a shorted capacitor of tetragonal (P4mm) PbZr0.5Ti0.5O3 (001) between Co-ended CoAl(001) electrodes, 17 cation planes thick, ending in (Zr,Ti)O2, ordered alloy, CsCl-type CoAl strained to fit the film, abrupt single-domain model; PBEsol on r²SCAN+rVV10 geometries (remark: not checked against measurements; sensitive to spin; a band edge is near the Fermi level in r2SCAN+rVV10, so carriers may spill into the film); Ez in the film (+z along the out-of-plane polarization): -3.4 MV/cm
monoclinic HfO2 (space group P21/c), Ca on Hf's site next to interstitial Cu, charge -1; DFT-r2SCAN; Bader charge of one O atom 3.0 Å from the defect center (higher value of the 2 types at that distance): -1.31 e; Bader partial charge q on one oxygen atom lying 3.1 Å from the defect center: -1.31 e; Bader partial charge q on one hafnium atom lying 3.2 Å from the defect center: 2.60 e; 2-atom average of the O net atomic charge (Bader) at 3.3 Å from the defect center: -1.35 e; Bader partial charge q on one oxygen atom lying 3.4 Å from the defect center: -1.36 e; Bader partial charge q on one hafnium atom lying 3.6 Å from the defect center: 2.60 e
clean Ge(111)-(2×2) with adatoms, reaction Si4H10(g) → Si2H5* + Si2H5* (dissociative adsorption; Si2H5 goes to the Ge rest atom and Si2H5 to the Ge adatom) at an adatom and the nearest rest atom (bare Ge and bare Ge), 1.66 nm² cell; RPBE//r²SCAN+rVV10 (remark: not checked against measurements); binding energy before reaction (negative if bound): 0.35 eV; E(product) − E(separated reactants): -0.34 eV
O vacancy near the interface of ZrO2/SiO2 on Si(001), 4.7 Å into the amorphous ZrO2 from interface 3, the second interface of SiO2 with ZrO2, at a site bonded to 3 Zr; DFT-HSE06 (remark: one site in one model); net magnetic moment (spin only) in charge state -1: 1 Bohr magnetons; minimum Zr–Zr distance across the vacancy (q = -1): 3.34 angstrom; maximum Hirshfeld spin moment on a single atom (Zr), charge state -1: 0.41 Bohr magnetons
monoclinic ZrO2 (space group P21/c), Ir on Zr's site, net spin 1 μB at charge -2 and 0 μB at charge -3; DFT-HSE06 (remark: one charge is never the lowest (negative U)); trap level Et − Ev (3-/2-): 3.92 eV; trap depth Ec − Et (3-/2-): 1.37 eV
HfSiO4 (space group I41/amd), P on Si's site next to Ti on Hf's site, charge -2, spin 1/2, about C1 symmetry, nucleus: Si with 4 O at 1.62 to 1.63 Å, 3.46 Å from the atom with the most spin; DFT-HSE06; spin density integrated over the atom's Voronoi cell: 0.001 electrons; net s-electron spin within the atom's projector augmented-wave sphere: 0.001 electrons; atomic p spin population ρp (PAW sphere): 0.001 electrons
monoclinic P21/c Hf0.25Zr0.75O2 with 6.25% cation-site Ca doping and 3.12% of O sites vacant for charge compensation, stress-free, one quasi-random Zr23Hf7Ca2O62 cell; DFT (LDA) (remark: not checked against measurements); ΔE relative to the polar Pca2_1 phase: -29.6 meV per formula unit
A-lanthanum oxide, complex formed by a F-for-O substitution and an O vacancy defect, charge -1, spin 1, on the O site with 6 La at a mean 2.73 Å and the O site with 4 La at a mean 2.39 Å, about Cs symmetry, nucleus: F with 6 La at 2.67 to 2.95 Å and 3 O at 2.96 to 3.06 Å, part of the defect, 4.91 Å from the atom with the most spin; r²SCAN on HSE06 geometries (remark: in a test radical the isotropic part was over 25% off the all-electron value); ¹⁹F isotropic hyperfine interaction A_iso: 33.2 MHz; axial component b of the fluorine-19 hyperfine interaction (A∥ = a_iso + 2b): 6.48 MHz
SiO2 layer on the 4H-SiC(1-100) surface, C atom (bonded to 1 H at 1.10 Å and 3 Si at 1.89 Å; bonded to the added H; 3.0 Å into the 4H-SiC from the interface) at interstitial H (charge +1; 2.1 Å into the 4H-SiC from the interface) in a stack; PBEsol ΔSCF on HSE06 geometries (remark: atoms' shifts narrowly missed their lab check; one small model of the interface); C 1s core-level shift relative to the same atom in the defect-free structure: 0.96 eV; initial-state contribution to the C 1s core-level shift relative to the same atom without the defect: 0.95 eV; screening part of the defect-induced C 1s core-level shift (same atom, with vs. without the defect): 0.01 eV
Rh(111) with no preadsorbed species, band of the bend of CH bonded to two C and Ru (mixed with the C-C stretch of CH bonded to two C and Ru; the 3rd highest in wavenumber of 6 such; 2 modes per cell) at the reacting site after the step RuCp2 → Ru(C5H5)* + C5H5*, 1.0 nm² cell; r²SCAN+rVV10 (remark: not checked against measurements; the product may have lower forms); integrated IR absorption intensity per cell, polarised along the surface normal: 0.9 km/mol
elementary step Hf(NH2)Cl2* → Hf(NH)Cl2* + H* at the Hf/N-terminated (100) surface of HfN; harmonic transition-state theory on rev-vdW-DF2 (remark: this method missed its lab check on barriers; the barrier may be too low, as DFT didn't follow the whole path); 200 °C forward rate constant, log10(k/s⁻¹): 7.6; 300 °C forward rate constant, log10(k/s⁻¹): 8.5; 400 °C forward rate constant, log10(k/s⁻¹): 9.2; log10 of the reverse rate constant in s⁻¹ at 300 °C, per site at unit coverages: 4.3
ZrSi2 (space group Cmcm), Li migration by the vacancy mechanism, on Si's site, paired with a vacancy of Si, axes c < a < b; DFT-r2SCAN (remark: this method missed its lab check); diffusion activation energy at constant vacancy concentration: 1.44 eV
interstitial O near the interface of amorphous HfO2 on amorphous InGaZnO4, 0.7 Å into the amorphous InGaZnO4 from interface 2, bonded to 1 Hf + 1 In + 1 O at charge +1, bonded to 2 Hf + 1 In at charge -2; DFT-HSE06 (remark: one site in one model; a metastable level; the glass itself may hold the carrier; the defect moves or rebonds away from this site; this method missed its lab check); (-1/-2) charge transition level above the a-InGaZnO4 VBM: 2.17 eV; depth of the (-1/-2) defect level below the conduction band edge of amorphous InGaZnO4: 0.46 eV; (-1/-2) charge transition level above the a-HfO2 VBM: 1.63 eV; depth of the (-1/-2) defect level below the conduction band edge of amorphous HfO2: 3.92 eV
O vacancy with added NH near the interface of amorphous Al2O3 on amorphous InGaZnO4, 6.4 Å into the amorphous InGaZnO4 from interface 1; TASK (remark: one site in one model; a metastable level in HSE06; the glass itself may hold the carrier; the passivant doesn't stay bonded at the defect; includes a wider rearrangement of the stack; an unsure charge correction; its depth differs with its charge; the same calculation in HSE06 missed its lab check); (+5/+4) charge transition level above the a-InGaZnO4 VBM: 0.15 eV; (+2/+1) charge transition level above the a-InGaZnO4 VBM: 0.63 eV
amorphous oxide of Ga and Zn in the atomic ratio 2:1, O atom (neighbours Ga at 1.90 Å (which has 4 O), Ga at 1.91 Å (4 O), Ga at 1.93 Å (4 O); 2.78 Å from the defect) at an O vacancy (charge 0; the missing O was bonded to 2 Ga and 1 Zn; nearest metals Ga at 1.7 Å, Zn at 1.7 Å, Ga at 2.4 Å, Ga at 3.2 Å and Ga at 3.5 Å); r²SCAN with half a core hole (remark: such values missed their lab check; a learned potential made the glass); O K-edge XAS onset shift vs. the same atom in the defect-free structure: -0.10 eV; O K-edge XAS centroid shift vs. the same atom in the defect-free structure: -0.23 eV
zero-bias junction of FE ZrO2(001) (Pca2_1) with Ti-terminated TiN(111) on both sides, 10 cation planes thick, rock-salt TiN strained to fit the film, abrupt single-domain model, polarization counted from cubic fluorite; LDA on r²SCAN+rVV10 geometries (remark: the same calculation in r2SCAN+rVV10 missed its lab check; a band edge is near the Fermi level in r2SCAN+rVV10, so carriers may spill into the film; electrons in the film probably pin an interface's barrier; includes any change in the interface's bonding); change in the interfacial barrier EC − EF on ferroelectric switching (P away from minus toward the electrode): 0.53 eV
gaseous MoO2Br2, name: dibromodioxomolybdenum; binary-encounter-Bethe (BEB) theory on G0W0 levels//ωB97X-D3(BJ) (remark: not checked against measurements); maximum total electron-impact ionization cross section: 14.9 Å²; electron energy E_max at peak ionization cross section: 75 eV
amorphous oxide of In and Ga in the atomic ratio 1:2, O atom (of a hydroxyl; neighbours Ga at 1.86 Å (which has 4 O), Ga at 1.90 Å (4 O); H at 0.999 Å; 1.0 Å from the defect) at interstitial H (charge -1; as a hydroxyl; nearest metals Ga at 2.4 Å, Ga at 2.5 Å, Ga at 2.5 Å, In at 2.9 Å and Ga at 3.2 Å); DFT-r2SCAN (remark: such values missed their lab check; a learned potential made the glass; metals trap two of the electrons, and in HSE06 such forms are almost never as stable as charge +1); ¹⁷O C_Q: 6.47 MHz; EFG asymmetry parameter η: 0.48
bare (111)-oriented aluminum surface, C atom (bonded to 3 H and N; one of 8 alike) of intact adsorbed Ti(NMe2)4, coverage 0.91 per nm²; r²SCAN+rVV10 (remark: partly dissociated, with a bond stretched by over 18%); shortest C–H bond: 1.09 angstrom; longest C–H bond: 1.10 angstrom; bonded C–N distance: 1.47 angstrom; height h above the top non-H atom of the adsorbate-free slab: 3.2 angstrom
CuAl2 (copper dialuminide) (space group I4/mcm), defect pair of interstitial oxygen and off-center chlorine substituting for aluminum, θ phase structure, 96-site supercell, 4.26 Å apart, sharing no host neighbours, Cl beside 3 Al, O beside 4 Al; RPBE on rescaled r²SCAN geometries (remark: not checked against measurements; the lone Cl has another site of nearly the same energy; may include binding to the vacancy beside Cl); binding energy Eb (positive values indicate an attractive interaction): 0.169 eV
alpha-Al2O3 (space group R-3c), Hf on Al's site next to Hf on Al's site, charge -1, spin 1/2, about Ci symmetry, nucleus: Al with 6 O at 1.84 to 2.00 Å, 2.91 Å from the atom with the most spin, mean of 2 alike; PBEsol on HSE06 geometries; e²qQ/h of ²⁷Al: 2.59 MHz; spin density integrated over the atom's Voronoi cell: 0.004 electrons
Si-H/NH-terminated β-Si3N4(0001) at 6.0 and 6.0 nm⁻² respectively, etch step (*N)2(*NH)SiH + HF(g) + H2O(g) → (*N)2SiHF···*NH2 + H2O(g) (HF adding across the Si-N back bond (to *NH), with H2O as the proton's relay), 1.50 nm² cell; r²SCAN+rVV10; zero-point energy correction to the barrier relative to the adsorbed reactant: -0.05 eV; ZPE correction to the transition-state energy relative to the separated reactants: 0.14 eV; zero-point contribution to the pre-reaction co-adsorption energy of the two molecules: 0.19 eV; zero-point vibrational energy (ZPVE) correction to the reaction energy, with reactants and products at infinite separation: 0.17 eV
HfO2 on SiO2/Si(110), Hf atom (bonded to 6 O at 1.97 to 2.34 Å and 1 H at 2.03 Å; bonded to the added H; 1.2 Å into the amorphous HfO2 from the SiO2/HfO2 interface nearest the channel's lower face) at interstitial H (charge -1; 0.6 Å into the amorphous SiO2 from the SiO2/HfO2 interface nearest the channel's lower face) in a stack; HSE06 ΔSCF (remark: atoms' shifts narrowly missed their lab check; one small model of the interface; without the defect, a final state kept from drawing electrons into an empty level; a final state kept from drawing electrons into an empty level; the frozen core made Hf's shifts 21% too large in test molecules); Hf 4f core-level shift relative to the same atom in the defect-free structure: -0.66 eV
amorphous oxide of In and Zn in the atomic ratio 1:1, O atom (bonded to 4 In; to 3 In without the defect; 3.44 Å from the defect) at interstitial H (charge -1; as a hydroxyl; nearest metals Zn at 2.5 Å, In at 2.6 Å, In at 2.8 Å, Zn at 2.8 Å and In at 3.5 Å); HSE06 on r²SCAN geometries (remark: such values missed their lab check; a learned potential made the glass; it may ionize in a larger cell; metals trap two of the electrons, and in HSE06 such forms are almost never as stable as charge +1; includes a lasting rearrangement of the glass); ¹⁷O C_Q: 3.04 MHz